DFT results

Co diffusion along the Σ13 (431)[-111] symmetric tilt grain boundary in fcc Cu | r2SCAN (remark: this method missed its lab check) | Co_Cu–V_Cu pair migration barrier along [1̄11] 1.31 eV | Co_Cu–V_Cu pair migration barrier along [25̄7] 1.31 eV